Relaxed structures from a DFT study of interstitial O near the interface of amorphous HfO2 on amorphous InGaZnO4

They can include metastable forms and reference structures, such as a clean host or a free molecule. Learned potentials proposed many of the starting structures, and made any amorphous part.

A periodic cell (Ga20Hf40In20O161Zn20, charge +1, net moment 1 μB), relaxed in r2SCAN:
261
Lattice="11 0 0 0 11 0 0 0 26.3517" pbc="T T T"
O 7.862 1.145 0.097
O 6.121 8.365 0.071
In 1.764 9.32 0.234
O 5.215 0.087 0.412
O 4.35 5.76 0.462
Ga 0.858 4.336 0.679
O 3.497 8.333 0.75
Zn 5.181 2.016 0.906
In 9.6 2.132 0.898
O 10.377 5.606 0.935
O 0.174 7.988 1.107
Zn 6.968 7.315 1.495
O 7.553 9.852 1.52
O 7.179 5.324 1.669
In 5.233 9.53 1.773
In 9.659 9.568 1.827
In 1.79 1.066 1.94
O 0.829 10.232 1.917
O 0.64 2.835 1.963
O 1.826 5.333 1.966
Zn 7.34 0.706 2.107
O 3.566 2.188 2.116
In 3.592 6.662 2.24
Ga 8.964 5.467 2.26
O 8.74 7.447 2.304
Ga 0.557 6.692 2.389
O 3.472 10.635 2.549
O 9.326 0.746 2.608
O 6.305 2.335 2.555
O 9.13 3.59 2.673
O 5.412 7.686 2.774
Zn 2.942 3.823 2.864
Zn 6.189 4.239 2.968
O 1.839 7.721 3.179
O 5.891 10.849 3.426
O 4.479 4.893 3.49
Zn 4.705 1.434 3.597
O 10.389 5.883 3.635
O 3.27 9.785 3.552
Ga 1.282 9.435 3.716
In 0.088 3.847 3.79
O 10.305 9.278 3.929
O 1.23 0.566 4.094
Zn 8.184 2.539 4.077
O 7.615 5.974 4.519
In 9.075 7.572 4.522
In 10.171 0.408 4.615
O 1.975 3.968 4.569
In 5.741 7.228 4.784
Ga 6.834 10.39 4.891
O 3.622 6.841 4.951
O 7.287 8.66 5.023
O 6.717 3.315 5.094
O 8.149 0.731 5.232
O 10.142 2.656 5.189
O 3.796 1.763 5.297
In 3.614 4.816 5.556
O 1.851 9.325 5.562
Ga 7.22 4.863 5.94
In 2.048 0.63 6.052
Zn 5.355 2.19 6.207
Ga 2.936 7.973 6.19
O 5.601 5.66 6.335
O 5.983 0.1 6.373
O 9.901 7.51 6.464
O 10.909 10.799 6.496
O 4.715 8.481 6.703
Zn 0.333 8.803 6.838
Ga 10.627 3.057 6.951
Ga 7.717 0.988 7.121
O 0.064 4.769 7.419
O 8.322 4.911 7.412
O 1.824 7.391 7.51
Ga 4.867 10.137 7.489
O 1.022 1.947 7.567
O 3.283 4.459 7.577
Ga 9.758 6.104 7.601
O 6.458 2.267 7.745
O 3.128 10.735 7.673
O 9.181 2.184 7.77
Zn 5.525 7.001 7.758
Zn 1.735 5.564 8.14
O 8.445 10.599 8.079
In 10.387 0.41 8.451
O 7.177 7.282 8.695
O 0.57 9.541 8.82
In 7.799 3.483 8.956
O 5.73 10.413 9.061
Zn 2.02 2.271 9.157
Ga 2.36 9.993 9.234
Ga 4.199 4.52 9.275
O 4.496 6.426 9.267
O 10.245 6.685 9.334
In 7.55 9.197 9.284
Zn 5.499 1.385 9.48
O 3.933 2.663 9.552
O 6.092 4.471 10.025
O 3.631 8.9 9.97
O 2.393 5.374 10.118
Ga 10.887 8.343 10.082
O 2.14 0.463 10.26
O 7.179 1.956 10.295
O 10.098 0.94 10.412
Ga 3.136 7.135 10.53
O 9.038 3.972 10.589
In 6.319 6.59 10.569
O 9.265 9.045 10.613
Ga 9.629 5.7 10.792
O 1.346 2.747 10.944
O 1.387 7.905 11.068
O 6.465 8.768 11.101
Ga 4.894 9.834 11.103
O 5.046 0.66 11.329
In 8.324 0.648 11.375
Zn 0.653 0.612 11.568
In 3.377 1.833 11.577
O 8.175 6.437 11.623
Zn 6.739 3.322 11.725
Ga 1.697 4.399 11.652
O 0 5.221 11.913
O 4.527 6.739 11.876
O 3.49 3.907 12.152
In 9.856 3.232 12.46
In 8.572 8.441 12.566
O 0.276 9.946 12.557
O 4.189 9.392 12.771
O 7.923 2.165 12.895
Ga 4.451 5.225 12.892
Ga 1.053 8.324 12.963
O 8.065 10.496 13.031
O 6.179 4.529 13.149
O 10.765 1.55 13.195
O 2.62 0.996 13.316
O 2.005 6.689 13.445
O 10.383 7.484 13.362
Zn 5.496 8.242 13.47
O 1.162 3.908 13.589
Zn 7.751 5.788 13.72
O 7.195 7.617 13.844
O 9.377 4.605 13.989
Zn 10.27 10.709 13.954
Hf 0.217 5.723 14.131
Zn 3.268 10.312 14.151
Hf 1.425 2.114 14.466
Hf 7.418 0.968 14.626
O 4.25 5.514 14.72
O 1.837 8.851 14.74
O 5.65 2.257 15.064
Hf 2.982 7.133 15.266
O 4.702 8.214 15.314
Hf 5.664 4.235 15.399
O 8.965 10.878 15.39
O 0.666 0.314 15.515
O 8.427 2.358 15.715
O 7.337 5.203 15.686
O 6.085 10.831 15.721
O 2.876 2.614 15.839
O 1.642 5.653 15.828
O 0.088 2.795 15.927
O 10.191 6.016 15.914
O 3.344 10.729 16.053
Hf 9.184 4.266 16.199
Hf 4.52 1.259 16.514
Hf 9.998 1.158 16.568
Hf 1.305 9.735 16.709
Hf 5.836 9.037 16.76
O 7.518 8.056 16.919
O 2.4 7.853 17.136
O 10.802 8.262 17.133
O 5.372 4.282 17.335
Hf 0.596 6.413 17.442
Hf 1.762 3.353 17.472
O 10.885 4.341 17.649
O 10.476 10.605 17.826
O 5.088 7.404 17.905
O 5.846 1.471 18.031
O 8.307 4.62 17.972
Hf 6.743 6.105 18.139
Hf 9.037 8.758 18.131
O 9.329 1.998 18.285
O 3.464 2.276 18.258
O 2.249 10.261 18.349
O 5.1 9.922 18.513
O 2.114 5.14 18.554
O 7.96 10.409 18.563
O 1.025 1.979 18.656
Hf 3.548 8.497 18.997
Hf 5.205 3.217 19.14
O 8.113 7.186 19.189
Hf 9.828 3.801 19.303
O 10.593 6.123 19.323
Hf 9.661 0.443 19.627
Hf 6.305 0.253 19.734
Hf 2.555 0.843 19.669
O 5.848 5.286 19.701
O 1.669 7.77 19.685
O 9.973 8.894 19.988
O 6.838 2.513 20.147
O 4.555 1.278 20.37
Hf 1.388 5.761 20.37
O 0.499 0.166 20.61
O 8.655 4.806 20.567
O 2.989 9.922 20.61
O 9.698 2.213 20.733
O 0.433 4.032 20.731
O 4.267 7.598 20.654
O 4.156 3.836 20.787
O 8.105 0.189 20.921
Hf 9.257 6.736 20.903
Hf 0.806 9.121 21.019
O 2.267 1.985 21.383
O 5.977 9.929 21.431
Hf 4.673 5.725 21.579
Hf 7.511 3.566 21.701
O 0.164 7.03 21.756
Hf 0.375 2.234 21.854
O 7.878 7.846 21.855
O 2.55 5.944 21.989
Hf 4.18 9.223 22.24
Hf 4.116 2.335 22.309
O 6.508 5.228 22.291
Hf 7.893 9.792 22.379
O 2.072 8.697 22.605
O 10.048 9.559 22.587
O 4.029 0.218 22.834
O 6.157 2.449 22.872
O 8.949 5.702 22.898
O 5.082 7.408 23.102
O 8.737 2.891 23.176
O 4.137 4.291 23.209
Hf 1.52 6.971 23.439
O 0.603 0.816 23.459
O 0.424 3.396 23.507
Hf 7.225 6.755 23.571
O 8.52 0.153 24.051
O 7.257 8.808 24.107
O 3.255 2.114 24.291
Hf 9.712 4.409 24.274
Hf 10.412 10.419 24.369
O 6.122 0.344 24.533
Hf 7.34 2.011 24.521
O 3.931 9.265 24.536
O 0.085 6.027 24.617
O 2.935 6.348 24.712
Hf 4.116 0.238 24.857
O 5.85 5.845 24.887
O 0.604 8.646 24.892
Hf 1.217 2.059 24.995
Hf 3.988 4.381 25.167
O 8.427 6.438 25.317
Hf 4.552 7.427 25.342
O 8.227 3.653 25.497
O 5.561 3.108 25.73
Hf 7.277 10.081 25.751
O 10.723 3.351 25.899
Hf 10.129 7.291 25.853
O 9.296 9.301 25.938
O 10.824 0.797 25.957
O 2.253 3.689 26
O 2.384 0.394 26.125
Zn 6.835 4.8 26.19

A periodic cell (Ga20Hf40In20O161Zn20, charge +1, net moment 1 μB), relaxed in r2SCAN:
261
Lattice="11 0 0 0 11 0 0 0 26.3517" pbc="T T T"
O 7.839 1.126 0.113
O 6.086 8.4 0.072
In 1.786 9.312 0.17
O 5.036 0.119 0.505
O 4.355 5.757 0.45
Ga 0.882 4.35 0.683
O 3.49 8.324 0.75
Zn 5.192 2.033 0.931
In 9.578 2.171 0.875
O 10.402 5.632 0.929
O 0.176 8.031 1.105
Zn 6.986 7.409 1.524
O 7.56 9.822 1.515
O 7.2 5.388 1.65
In 5.099 9.548 1.814
In 9.675 9.576 1.822
In 1.799 1.092 1.939
O 1.017 10.221 1.918
O 0.666 2.855 1.969
O 1.835 5.342 1.972
Zn 7.362 0.713 2.075
O 3.576 2.113 2.183
In 3.612 6.639 2.244
Ga 8.98 5.498 2.251
O 8.771 7.47 2.298
Ga 0.581 6.727 2.389
O 6.345 2.425 2.539
O 9.379 0.731 2.554
O 9.142 3.611 2.66
O 5.423 7.683 2.766
Zn 2.926 3.792 2.884
Zn 6.198 4.325 2.937
O 1.891 7.733 3.157
O 5.935 10.979 3.317
O 3.492 9.869 3.409
O 4.46 4.877 3.47
O 10.404 5.911 3.625
Zn 4.786 1.547 3.656
Ga 1.383 9.453 3.689
In 0.086 3.875 3.789
O 10.354 9.296 3.883
O 1.282 0.57 4.08
Zn 8.163 2.566 4.057
O 7.615 6.01 4.511
In 9.083 7.608 4.508
O 4.15 9.663 4.542
In 10.192 0.411 4.588
O 1.967 3.985 4.581
In 5.73 7.296 4.806
Ga 6.789 10.428 4.819
O 3.628 6.845 4.957
O 7.292 8.713 4.966
O 6.727 3.325 5.117
O 8.15 0.741 5.181
O 10.158 2.654 5.17
O 3.811 1.852 5.319
O 1.799 9.308 5.534
In 3.622 4.822 5.559
Ga 7.23 4.889 5.926
In 2.071 0.636 6.042
Ga 2.95 8.011 6.177
O 5.985 0.109 6.341
Zn 5.358 2.229 6.258
O 5.607 5.669 6.323
O 9.886 7.52 6.457
O 10.913 10.821 6.477
O 4.734 8.438 6.77
Zn 0.323 8.807 6.816
Ga 10.646 3.058 6.932
Ga 7.735 0.978 7.08
O 0.075 4.776 7.4
O 8.329 4.914 7.404
O 1.837 7.41 7.5
Ga 4.889 10.129 7.465
O 1.044 1.953 7.553
O 3.296 4.467 7.584
Ga 9.764 6.106 7.59
O 3.139 10.711 7.643
O 9.196 2.183 7.746
O 6.485 2.244 7.759
Zn 5.543 6.963 7.781
Zn 1.748 5.584 8.125
O 8.454 10.594 8.056
In 10.393 0.413 8.435
O 7.2 7.268 8.706
O 0.574 9.545 8.805
In 7.819 3.474 8.948
O 5.74 10.41 9.043
Zn 2.033 2.269 9.147
Ga 2.371 9.983 9.214
Ga 4.205 4.514 9.286
O 4.511 6.412 9.293
O 10.258 6.686 9.323
In 7.556 9.194 9.269
Zn 5.521 1.375 9.478
O 3.949 2.654 9.545
O 6.111 4.461 10.029
O 3.637 8.896 9.97
O 2.394 5.375 10.118
Ga 10.895 8.346 10.067
O 2.155 0.457 10.241
O 7.198 1.951 10.297
O 10.11 0.938 10.399
Ga 3.143 7.132 10.535
O 9.063 3.968 10.573
In 6.335 6.583 10.579
O 9.272 9.047 10.604
Ga 9.646 5.698 10.78
O 1.362 2.739 10.939
O 1.39 7.905 11.062
O 6.476 8.768 11.095
Ga 4.901 9.828 11.098
O 5.061 0.653 11.324
In 8.341 0.639 11.37
Zn 0.666 0.61 11.552
In 3.389 1.824 11.566
Ga 1.706 4.394 11.646
O 8.194 6.428 11.623
Zn 6.742 3.314 11.72
O 0.008 5.216 11.912
O 4.538 6.741 11.889
O 3.505 3.903 12.135
In 9.858 3.231 12.451
In 8.579 8.436 12.557
O 0.291 9.951 12.554
O 4.196 9.391 12.767
O 7.931 2.16 12.894
Ga 4.46 5.218 12.89
Ga 1.059 8.324 12.956
O 8.09 10.493 13.031
O 10.775 1.552 13.186
O 6.188 4.523 13.15
O 2.632 0.996 13.312
O 2.012 6.689 13.441
O 10.391 7.484 13.359
Zn 5.496 8.229 13.46
O 1.18 3.909 13.584
Zn 7.761 5.785 13.716
O 7.201 7.613 13.834
Zn 10.273 10.711 13.945
O 9.386 4.6 13.987
Hf 0.224 5.721 14.124
Zn 3.274 10.31 14.146
Hf 1.431 2.111 14.456
Hf 7.429 0.966 14.624
O 4.253 5.504 14.719
O 1.844 8.849 14.738
O 5.659 2.254 15.062
Hf 2.988 7.128 15.261
O 4.709 8.206 15.308
Hf 5.673 4.231 15.395
O 8.975 10.878 15.391
O 0.674 0.312 15.513
O 8.436 2.356 15.716
O 7.344 5.203 15.686
O 6.094 10.828 15.719
O 2.882 2.607 15.835
O 1.646 5.648 15.824
O 0.098 2.794 15.922
O 10.197 6.014 15.91
O 3.355 10.722 16.051
Hf 9.191 4.265 16.195
Hf 4.525 1.256 16.51
Hf 10.009 1.156 16.568
Hf 1.31 9.73 16.703
Hf 5.839 9.035 16.753
O 7.52 8.053 16.915
O 2.405 7.847 17.132
O 10.807 8.259 17.129
O 5.38 4.278 17.332
Hf 0.6 6.409 17.436
Hf 1.764 3.348 17.464
O 10.886 4.336 17.648
O 10.478 10.601 17.825
O 5.091 7.399 17.902
O 5.849 1.468 18.03
O 8.31 4.614 17.97
Hf 6.744 6.1 18.133
Hf 9.04 8.754 18.125
O 9.332 1.991 18.289
O 3.468 2.274 18.255
O 2.254 10.255 18.345
O 2.116 5.136 18.549
O 5.103 9.916 18.511
O 1.028 1.971 18.646
O 7.962 10.403 18.561
Hf 3.553 8.491 18.993
Hf 5.209 3.212 19.137
O 8.117 7.179 19.183
Hf 9.825 3.794 19.3
O 10.593 6.117 19.319
Hf 9.66 0.435 19.626
Hf 6.304 0.247 19.73
Hf 2.557 0.839 19.662
O 5.848 5.283 19.698
O 1.671 7.764 19.678
O 9.974 8.893 19.983
O 6.835 2.505 20.153
O 4.555 1.27 20.367
Hf 1.388 5.756 20.362
O 0.501 0.162 20.606
O 8.653 4.795 20.568
O 2.99 9.917 20.607
O 9.692 2.208 20.743
O 0.437 4.023 20.721
O 4.269 7.593 20.653
O 4.16 3.83 20.785
O 8.103 0.181 20.917
Hf 9.258 6.726 20.897
Hf 0.809 9.115 21.008
O 2.27 1.978 21.378
O 5.976 9.924 21.433
Hf 4.674 5.718 21.573
Hf 7.511 3.554 21.708
O 0.164 7.026 21.749
Hf 0.378 2.232 21.849
O 7.875 7.837 21.847
O 2.551 5.934 21.982
Hf 4.174 9.222 22.24
Hf 4.117 2.327 22.307
O 6.508 5.218 22.29
Hf 7.891 9.782 22.371
O 2.071 8.691 22.596
O 10.038 9.564 22.581
O 4.04 0.211 22.84
O 6.155 2.421 22.882
O 8.953 5.696 22.895
O 5.081 7.415 23.108
O 8.714 2.899 23.206
O 4.146 4.287 23.206
Hf 1.523 6.963 23.429
O 0.596 0.818 23.456
O 0.411 3.398 23.5
Hf 7.231 6.748 23.563
O 8.495 0.152 24.046
O 7.269 8.793 24.108
O 3.247 2.115 24.279
Hf 9.709 4.41 24.284
Hf 10.396 10.429 24.359
Hf 7.317 2.002 24.547
O 6.095 0.332 24.629
O 0.09 6.026 24.612
O 3.885 9.264 24.554
O 2.935 6.343 24.708
Hf 4.088 0.242 24.869
O 5.863 5.846 24.883
O 0.596 8.644 24.87
Hf 1.208 2.064 24.994
Hf 3.997 4.381 25.166
O 8.444 6.419 25.308
Hf 4.555 7.425 25.34
O 8.25 3.622 25.551
O 5.567 3.108 25.735
Hf 7.29 10.042 25.767
O 10.788 0.815 25.949
O 10.747 3.374 25.901
Hf 10.139 7.288 25.851
O 9.303 9.299 25.927
O 2.276 3.673 26.016
O 2.338 0.414 26.093
Zn 6.86 4.819 26.191

A periodic cell (Ga20Hf40In20O161Zn20, charge +2), relaxed in r2SCAN:
261
Lattice="11 0 0 0 11 0 0 0 26.3517" pbc="T T T"
O 7.847 1.144 0.114
O 6.097 8.387 0.08
In 1.749 9.324 0.227
O 5.151 0.114 0.43
O 4.338 5.778 0.464
Ga 0.855 4.33 0.675
O 3.484 8.347 0.761
Zn 5.179 2.051 0.904
In 9.602 2.124 0.915
O 10.371 5.605 0.937
O 0.173 7.992 1.105
Zn 6.976 7.362 1.517
O 7.563 9.834 1.51
O 7.171 5.345 1.672
In 5.16 9.546 1.795
In 9.672 9.565 1.841
O 1.828 5.332 1.948
O 0.852 10.237 1.918
In 1.812 1.075 1.96
O 0.631 2.828 1.958
Zn 7.337 0.689 2.112
O 3.562 2.254 2.079
Ga 8.954 5.462 2.271
In 3.584 6.679 2.265
O 8.751 7.449 2.313
Ga 0.545 6.679 2.38
O 9.324 0.731 2.614
O 6.293 2.325 2.562
O 3.52 10.793 2.648
O 9.12 3.579 2.67
O 5.414 7.698 2.773
Zn 2.945 3.855 2.871
Zn 6.183 4.227 2.947
O 1.827 7.682 3.197
O 5.948 10.841 3.418
O 4.495 4.91 3.498
O 3.284 9.774 3.547
Zn 4.666 1.38 3.563
O 10.385 5.867 3.634
Ga 1.339 9.43 3.69
In 0.091 3.834 3.79
O 10.336 9.268 3.929
O 1.227 0.592 4.099
Zn 8.193 2.527 4.086
O 7.629 5.965 4.517
In 9.095 7.567 4.528
In 10.184 0.387 4.617
O 1.979 3.988 4.571
In 5.759 7.215 4.776
Ga 6.852 10.373 4.902
O 3.64 6.847 4.954
O 7.301 8.643 5.041
O 6.738 3.296 5.118
O 8.164 0.716 5.246
O 10.14 2.654 5.191
O 3.806 1.764 5.287
In 3.623 4.818 5.562
O 1.871 9.336 5.557
Ga 7.231 4.857 5.939
In 2.07 0.632 6.038
Zn 5.377 2.179 6.181
Ga 2.957 7.983 6.187
O 5.61 5.652 6.339
O 5.994 0.087 6.383
O 9.909 7.507 6.474
O 10.92 10.778 6.503
O 4.724 8.476 6.729
Zn 0.348 8.799 6.829
Ga 10.626 3.057 6.949
Ga 7.723 0.981 7.125
O 0.062 4.766 7.434
O 8.322 4.909 7.42
O 1.827 7.401 7.498
Ga 4.873 10.136 7.498
O 1.02 1.94 7.561
O 3.283 4.478 7.587
Ga 9.757 6.102 7.608
O 3.139 10.746 7.678
O 6.444 2.244 7.764
O 9.178 2.182 7.771
Zn 5.533 6.989 7.763
Zn 1.73 5.574 8.135
O 8.446 10.6 8.099
In 10.394 0.407 8.447
O 7.187 7.271 8.702
O 0.571 9.537 8.826
In 7.802 3.478 8.955
Zn 2.016 2.275 9.147
O 5.728 10.406 9.088
Ga 2.354 10.002 9.228
Ga 4.196 4.525 9.282
O 4.508 6.431 9.293
O 10.243 6.685 9.344
In 7.571 9.181 9.288
Zn 5.505 1.408 9.469
O 3.932 2.664 9.55
O 6.093 4.465 10.03
O 3.62 8.903 9.968
O 2.392 5.391 10.12
Ga 10.892 8.34 10.087
O 2.138 0.468 10.262
O 7.178 1.951 10.303
O 10.106 0.949 10.406
Ga 3.135 7.142 10.536
O 9.011 3.977 10.61
In 6.33 6.578 10.572
O 9.271 9.047 10.624
Ga 9.622 5.702 10.8
O 1.355 2.76 10.936
Ga 4.917 9.846 11.03
O 1.389 7.906 11.081
O 6.464 8.754 11.108
O 5.039 0.675 11.304
In 8.341 0.649 11.377
Zn 0.652 0.605 11.565
In 3.363 1.849 11.572
O 8.177 6.447 11.641
Zn 6.761 3.339 11.728
Ga 1.696 4.413 11.65
O 10.993 5.221 11.918
O 4.534 6.776 11.912
O 3.496 3.928 12.135
In 9.858 3.236 12.469
In 8.586 8.449 12.58
O 0.266 9.944 12.559
O 4.253 9.481 12.753
O 7.93 2.168 12.896
Ga 4.454 5.232 12.899
Ga 1.046 8.323 12.97
O 8.056 10.498 13.028
O 10.773 1.55 13.188
O 6.186 4.544 13.153
O 2.627 1 13.314
O 10.382 7.483 13.379
Zn 5.498 8.243 13.4
O 2.005 6.686 13.451
O 1.167 3.91 13.585
Zn 7.751 5.802 13.734
O 7.189 7.635 13.856
O 9.374 4.607 13.999
Zn 10.28 10.715 13.963
Hf 0.215 5.719 14.14
Zn 3.261 10.314 14.148
Hf 1.426 2.116 14.463
Hf 7.421 0.969 14.623
O 4.245 5.5 14.728
O 1.852 8.858 14.726
O 5.653 2.256 15.056
O 4.714 8.209 15.247
Hf 2.984 7.121 15.263
Hf 5.67 4.231 15.398
O 8.97 10.88 15.388
O 0.672 0.315 15.513
O 8.426 2.359 15.718
O 7.335 5.216 15.701
O 6.087 10.832 15.717
O 2.877 2.608 15.836
O 1.639 5.647 15.832
O 0.089 2.797 15.922
O 10.189 6.016 15.921
O 3.358 10.716 16.053
Hf 9.185 4.264 16.204
Hf 4.517 1.259 16.504
Hf 10.002 1.159 16.57
Hf 5.831 9.032 16.728
Hf 1.302 9.732 16.707
O 7.51 8.056 16.916
O 2.4 7.856 17.124
O 10.802 8.261 17.13
O 5.372 4.268 17.331
Hf 0.594 6.411 17.448
Hf 1.763 3.355 17.468
O 10.882 4.337 17.65
O 10.478 10.604 17.824
O 5.065 7.394 17.852
O 5.836 1.458 18.03
O 8.303 4.617 17.977
Hf 6.755 6.098 18.122
Hf 9.036 8.758 18.128
O 9.331 1.997 18.287
O 3.465 2.274 18.255
O 2.253 10.258 18.342
O 5.114 9.898 18.502
O 1.027 1.976 18.647
O 2.112 5.14 18.553
O 7.964 10.411 18.561
Hf 3.539 8.495 18.984
Hf 5.204 3.214 19.139
O 8.111 7.18 19.181
Hf 9.828 3.797 19.309
O 10.588 6.114 19.324
Hf 9.657 0.439 19.627
Hf 6.305 0.239 19.734
Hf 2.552 0.841 19.664
O 5.845 5.29 19.688
O 1.662 7.765 19.673
O 9.967 8.892 19.983
O 6.833 2.504 20.146
O 4.553 1.268 20.365
Hf 1.386 5.756 20.371
O 0.498 0.161 20.604
O 8.65 4.797 20.573
O 4.269 7.592 20.635
O 2.989 9.915 20.601
O 9.692 2.208 20.739
O 0.436 4.023 20.727
O 4.158 3.831 20.783
O 8.099 0.183 20.921
Hf 9.253 6.727 20.902
Hf 0.802 9.115 21.011
O 2.267 1.976 21.38
O 5.973 9.919 21.424
Hf 4.673 5.723 21.571
Hf 7.51 3.548 21.705
O 0.16 7.026 21.752
Hf 0.374 2.225 21.854
O 7.868 7.835 21.852
O 2.551 5.945 21.988
Hf 4.175 9.211 22.23
Hf 4.113 2.33 22.305
O 6.502 5.213 22.294
Hf 7.896 9.783 22.375
O 2.067 8.694 22.595
O 10.033 9.557 22.581
O 4.046 0.21 22.828
O 6.153 2.429 22.881
O 8.945 5.701 22.902
O 5.072 7.398 23.09
O 8.727 2.881 23.187
O 4.133 4.286 23.205
Hf 1.513 6.971 23.439
O 0.593 0.809 23.456
O 0.415 3.39 23.502
Hf 7.22 6.751 23.564
O 8.489 0.14 24.054
O 7.233 8.804 24.101
O 3.239 2.102 24.274
Hf 9.713 4.401 24.272
Hf 10.399 10.416 24.368
Hf 7.326 2.025 24.544
O 3.906 9.261 24.529
O 6.091 0.352 24.604
O 0.077 6.023 24.615
O 2.93 6.349 24.714
Hf 4.078 0.235 24.858
O 5.831 5.854 24.89
O 0.596 8.643 24.883
Hf 1.201 2.052 24.997
Hf 3.98 4.388 25.161
O 8.409 6.447 25.321
Hf 4.54 7.44 25.347
O 8.218 3.663 25.498
O 5.562 3.125 25.718
Hf 7.291 10.057 25.757
O 10.796 0.791 25.947
O 10.713 3.345 25.899
Hf 10.123 7.284 25.855
O 9.292 9.29 25.929
O 2.244 3.689 25.98
O 2.355 0.397 26.107
Zn 6.851 4.836 26.19
